crystal  space group  functional  result
Sr2VO3(PO4)  Cm  r²SCAN  dE_g/dP 23.8 meV/GPa; theoretical ∂Eg/∂(ln V) -1.64 eV; theoretical direct-gap volume deformation potential aV -1.57 eV; bulk modulus under hydrostatic loading 68.8 GPa
orthorhombic Ba3H5I  Cmcm  r²SCAN  Ba 5p orbital occupancy per atom 6.0; occupied Ba 5p band centre relative to the VBM -12.06 eV; H 1s orbital occupancy per atom 1.6; occupied H 1s band centre relative to the VBM -1.22 eV; I 5p orbital occupancy per atom 5.7; occupied I 5p band centre relative to the VBM -2.66 eV
cubic Pd3In7  Im-3m  r²SCAN  Pd-4d N(EF) per eV per Pd atom 0.067; In-5s N(EF) per eV per In atom 0.043; In-5p N(EF) per eV per In atom 0.16
Rb6CaO4  P63mc  r²SCAN  effective hole mass parallel to the ab plane 4.9 m_0; m*h,∥c 3.2 m_0
orthorhombic Mn2Rh3Ga  Cmmm  r²SCAN  Mn-3d N(EF) per eV per Mn atom 0.24; Rh-4d N(EF) per eV per Rh atom 0.45; Ga-4s N(EF) per eV per Ga atom 0.022; Ga-4p N(EF) per eV per Ga atom 0.14
tetragonal Ru2TaIn  P4/mmm  r²SCAN  avg. Bader charge (Ru) -0.96 e; avg. Bader charge (Ta) 1.43 e; avg. Bader charge (In) 0.48 e
YSc2S2  R-3m  r²SCAN  magnetisation μ0M 0.084 T; electron spin polarisation at εF -48 %
Tl2Zn(H2P2O7)2·2H2O  P-1  r²SCAN  electric field gradient (EFG) Vzz at thallium nuclei -7.23 ×10²¹ V/m²; ηQ(Tl) 0.29; electric field gradient (EFG) Vzz at zinc nuclei 0.54 ×10²¹ V/m²; ηQ(Zn) 0.69; Zn NQCC (absolute value) 1.61 MHz; frequency of the uppermost Zn NQR line 0.447 MHz
monoclinic C10H13Cl3N4Ni  Cc  r2SCAN+rVV10  ΔHf -0.25 eV per atom
orthorhombic PbTcO4Cl  Pmn2_1  r²SCAN  Pb 6s orbital occupancy per atom 1.9; occupied Pb 6s band centre relative to the VBM -5.23 eV; Pb 6p orbital occupancy per atom 0.8; occupied Pb 6p band centre relative to the VBM -2.62 eV; Tc 4d orbital occupancy per atom 4.2; occupied Tc 4d band centre relative to the VBM -4.81 eV
orthorhombic CaLa2Pd  Pnma  r²SCAN  electric field gradient (EFG) Vzz at calcium nuclei -1.70 ×10²¹ V/m²; ηQ(Ca) 0.14; Ca NQCC (absolute value) 1.68 MHz; frequency of the uppermost Ca NQR line 0.359 MHz; electric field gradient (EFG) Vzz at lanthanum nuclei -4.50 ×10²¹ V/m²; ηQ(La) 1
orthorhombic Ba2Ag3Ge  Pmm2  r²SCAN  interband imaginary permittivity ε″ at 3 eV 5.7; interband imaginary permittivity ε″ at 5 eV 4.3
monoclinic Fr3SiSe3  C2/m  r2SCAN+rVV10  avg. Bader charge (Fr) 0.78 e; avg. Bader charge (Si) 1.63 e; avg. Bader charge (Se) -1.32 e
orthorhombic RaVSe3  Cmc2_1  r2SCAN+rVV10  theoretical band gap Eg 0.08 eV
monoclinic La5Ni2  C2/c  r²SCAN  La-5d N(EF) per eV per La atom 1.04; La-4f N(EF) per eV per La atom 0.11; Ni-3d N(EF) per eV per Ni atom 0.29
cubic MgAgP  F-43m  r2SCAN shifted to the HSE06 gap  RI (long-wavelength limit) 3.33; high-frequency dielectric constant ε∞ 11.1; 589 nm refractive index 3.75; direct optical absorption onset E_onset at 1 μm⁻¹ 0.78 eV; theoretical absorption onset energy minus bandgap 0.04 eV; direct optical absorption onset E_onset at 10 μm⁻¹ 2.01 eV
monoclinic SnSi(PO4)2  C2/m  r²SCAN  Sn 5s orbital occupancy per atom 1.9; occupied Sn 5s band centre relative to the VBM -3.11 eV; Sn 5p orbital occupancy per atom 0.8; occupied Sn 5p band centre relative to the VBM -3.80 eV; Si 3p orbital occupancy per atom 1.0; occupied Si 3p band centre relative to the VBM -7.65 eV
KGaCl4  Pnma  r2SCAN+rVV10  K 3p orbital occupancy per atom 6.0; occupied K 3p band centre relative to the VBM -11.13 eV; Ga 4s orbital occupancy per atom 0.8; occupied Ga 4s band centre relative to the VBM -7.42 eV; Ga 4p orbital occupancy per atom 1.5; Cl 3p orbital occupancy per atom 5.5
tetragonal SrCo2C2  I4/mmm  HSE  theoretical band gap Eg 0.00 eV
triclinic InPSeS3  P1  r2SCAN+rVV10  hole effective mass at 7° from [101] 0.64 m_0; hole effective mass at 9° from [1−1−1] 0.86 m_0; hole effective mass mh* at 22° from the b* axis 1.6 m_0
La6As2PS3  C2/m  r2SCAN+rVV10  avg. Bader charge (La) 1.64 e; avg. Bader charge (As) -1.76 e; avg. Bader charge (P) -1.84 e; avg. Bader charge (S) -1.50 e
tetragonal MgPt4Zn2Ge  P4/mmm  r²SCAN  σ_abs/V for a small spherical nanoparticle in water at λ = 400–700 nm 17 μm²/μm³; σ_abs/V for a small spherical nanoparticle in water at λ = 700–1350 nm 6.4 μm²/μm³
orthorhombic Zr3Rh4Ge4  Immm  r²SCAN  average interband ε₂ between 800 and 2500 nm 26
Sc4Cr2Al3C3  C2/c  r²SCAN  net spin moment 0.00 μ_B/atom
Sc2Mg3Zr  P4/mmm  r²SCAN  atomic volume 22.8 A^3/atom
Sc2VIr5B2  P4/mbm  r²SCAN  ρλ product along the least favorable axis 346 ×10⁻¹⁶ Ω m²
triclinic C16H22Cl2N2O6PdS2  P-1  r2SCAN+rVV10  atomic volume 10.6 A^3/atom
orthorhombic UB2C  -  r²SCAN  U-6d N(EF) per eV per U atom 0.17; U-5f N(EF) per eV per U atom 1.22; B-2p N(EF) per eV per B atom 0.086; C-2p N(EF) per eV per C atom 0.095
tetragonal SrCaIr2N2  P-4m2  r²SCAN  stiffness coefficient c11 429 GPa; stiffness coefficient c12 54.7 GPa; stiffness coefficient c13 50.8 GPa; stiffness coefficient c33 123 GPa; stiffness coefficient c44 34.8 GPa; stiffness coefficient c66 28.6 GPa
triclinic C26H20B2Br2N4O4  P-1  HSE  theoretical smallest direct gap 1.86 eV; theoretical SOC-corrected band gap 1.85 eV
tetragonal TaMnRu2  P4/mmm  r²SCAN  electric field gradient (EFG) Vzz at tantalum nuclei 3.47 ×10²¹ V/m²; ηQ(Ta) 0.01; Ta NQCC (absolute value) 266 MHz; frequency of the uppermost Ta NQR line 57.1 MHz; electric field gradient (EFG) Vzz at manganese nuclei 1.18 ×10²¹ V/m²; ηQ(Mn) 0.09
triclinic C28H22Cl4N2Pt  P-1  r2SCAN+rVV10  stiffness coefficient c11 12.9 GPa; stiffness coefficient c12 7.3 GPa; stiffness coefficient c13 8.5 GPa; stiffness coefficient c22 24.8 GPa; stiffness coefficient c23 9.0 GPa; stiffness coefficient c33 24.6 GPa